Computed values

Tl2InAlP4 (I-4), In on Tl's site by the study of a defect (r²SCAN, against HSE06's band edges) -> ΔH<sub>f</sub> of the defect at E<sub>F</sub> = E<sub>VBM</sub> + E<sub>g</sub>/2 in its most favorable growth limit -0.42 eV
orthorhombic BaGa<sub>2</sub>Se<sub>4</sub>(011) slab (Cccm, no. 66) by r²SCAN -> VBM depth below vacuum 6.12 eV